Computed values

crystal	symmetry	case	theory	remark	result
MgAu3In2	P-3m1	-	MACE-MPA-0 (machine-learned potential)	-	minimum optical phonon frequency ω_min at the Γ point (imaginary modes negative) 37.41 1/cm
ZnCd6Se7	R3m	-	GGA-PBEsol	-	minimum optical phonon frequency ω_min at the Γ point (imaginary modes negative) 19.15 1/cm
Si2GeSSe5	P3m1	-	r2SCAN+rVV10	-	minimum optical phonon frequency ω_min at the Γ point (imaginary modes negative) 21.25 1/cm
CGe2Si5	I-42m	+0.75% shear strain between [110] and [001]	PET-OMat-S+D3(BJ) (machine-learned potential)	-	minimum optical phonon frequency ω_min at the Γ point (imaginary modes negative) 141.4 1/cm
AlCuCo	I4mm	-2.4% uniaxial strain along [110]	GGA-PBEsol	-	minimum optical phonon frequency ω_min at the Γ point (imaginary modes negative) 203.4 1/cm
1T-vanadium diselenide	-	+1.6% biaxial strain in the (0001) plane, other dimensions held	HSE06+D3(BJ)	-	minimum optical phonon frequency ω_min at the Γ point (imaginary modes negative) 151.0 1/cm
ScTe (scandium monotelluride)	P63/mmc	at 3 GPa	PET-OMat-S (machine-learned potential)	-	minimum optical phonon frequency ω_min at the Γ point (imaginary modes negative) 78.37 1/cm
Sn2Pb2Se2TeS	Cm	-1.6% uniaxial strain along [010]	r²SCAN	doubtful: the cells may differ in a second way, such as a distortion that only some of them made, so their differences needn't come from the stated change	minimum optical phonon frequency ω_min at the Γ point (imaginary modes negative) 25.63 1/cm
alpha-carbon monoxide	P213	-	HSE06+D3	doubtful: two programs disagree under rVV10	minimum optical phonon frequency ω_min at the Γ point (imaginary modes negative) 23.75 1/cm
Pt2Ti2S6TeSe	Cm	-	r2SCAN+D3(BJ)	-	minimum optical phonon frequency ω_min at the Γ point (imaginary modes negative) 83.64 1/cm
H2AlBr5	P1	-	HSE06+D3	-	minimum optical phonon frequency ω_min at the Γ point (imaginary modes negative) 22.83 1/cm
Zn2CdSeTeS	Cm	-	PET-OMat-S (machine-learned potential)	-	minimum optical phonon frequency ω_min at the Γ point (imaginary modes negative) 29.64 1/cm
Zn3Au4Ti	P4/mmm	-	GGA-PBEsol	-	minimum optical phonon frequency ω_min at the Γ point (imaginary modes negative) 31.58 1/cm
Cu4S3O	I-42m	-	PET-MAD-S 1.6 (machine-learned potential)	-	minimum optical phonon frequency ω_min at the Γ point (imaginary modes negative) 106.9 1/cm
Cu2SnS3 (dicopper tin trisulfide)	Imm2	+2% biaxial strain in the (001) plane, other dimensions held	MACE-MPA-0 (machine-learned potential)	-	minimum optical phonon frequency ω_min at the Γ point (imaginary modes negative) 70.69 1/cm
Zr4NiCu	Cmmm	on the lattice of Zr4PdCu	GGA-PBEsol	-	minimum optical phonon frequency ω_min at the Γ point (imaginary modes negative) 45.05 1/cm
Cu3Li	Pm-3m	+3.6% shear strain between [110] and [001]	vdW-DF2	-	minimum optical phonon frequency ω_min at the Γ point (imaginary modes negative) 127.9 1/cm
Na3As (sodium arsenide)	Pm-3m	-	PET-OMAD-S (machine-learned potential)	-	minimum optical phonon frequency ω_min at the Γ point (imaginary modes negative) 58.48 1/cm
NaInO2	P63/mmc	on the lattice of NaYO2	r²SCAN	-	minimum optical phonon frequency ω_min at the Γ point (imaginary modes negative) 26.24 1/cm; average high-frequency dielectric constant 3.781; static refractive index n(0) averaged over directions 1.944
Y2CN2O2	P63/mmc	+0.75% uniaxial strain along [0001]	GGA-PBEsol	-	minimum optical phonon frequency ω_min at the Γ point (imaginary modes negative) 25.45 1/cm; average high-frequency dielectric constant 4.120; static refractive index n(0) averaged over directions 2.030; birefringence Δn (ne − no) 0.317
AuIrPdTi	I-4m2	on the lattice of TiPdNiAu	r²SCAN	-	minimum optical phonon frequency ω_min at the Γ point (imaginary modes negative) 126.3 1/cm; phonon-limited basal-plane resistivity at 300 K 17.32 μΩ-cm; ρc (phonon-limited, 300 K) 10.28 μΩ-cm; λep 0.271; electron mean free path (EMFP) at 300 K 10.08 nm
tetragonal lanthanum vanadate	I41/amd	at 1.5 GPa	GGA-PBEsol	-	minimum optical phonon frequency ω_min at the Γ point (imaginary modes negative) 69.71 1/cm; average high-frequency dielectric constant 4.281; static refractive index n(0) averaged over directions 2.069; birefringence Δn (ne − no) 0.226
InSrGeH	P3m1	-	MACE-MPA-0 (machine-learned potential)	-	minimum optical phonon frequency ω_min at the Γ point (imaginary modes negative) 98.36 1/cm
Mg2CuPd	P4/mmm	-	HSE	-	minimum optical phonon frequency ω_min at the Γ point (imaginary modes negative) 61.29 1/cm